Computed values

| crystal | system | method | ⁶⁹Ga quadrupolar coupling constant C_Q [MHz] | local spin population from Voronoi analysis [electrons] |
|---|---|---|---|---|
| gallium nitride (GaN) | Sn–F complex (Sn_Ga–Fᵢ), charge +1, spin 1/2, about C1 symmetry, nucleus: Ga with 4 N at 1.89 to 1.95 Å, 1.89 Å from the atom with the most spin | DD-PBE0 on HSE06 geometries | 18.6 | -0.003 |